First-principles data

decomposition of chemisorbed or physisorbed CH3CCHCCH3 to surface-bound CH3CCHCCH2 and H on Al/Ir-terminated IrAl(110)
functional: RPBE//rev-vdW-DF2
forward activation barrier from the adsorbed reactant: 1.30 eV

the reaction Si(CH3)3(N(CH3)2)* → Si(CH3)3* + N(CH3)2* on W(110)
functional: optB88-vdW//rev-vdW-DF2
remark: the same calculation in rev-vdW-DF2 missed its lab check; only an estimate, as no saddle converged
forward activation barrier from the adsorbed reactant: 0.83 eV
E_a,app (from the gas-phase reactant): -0.34 eV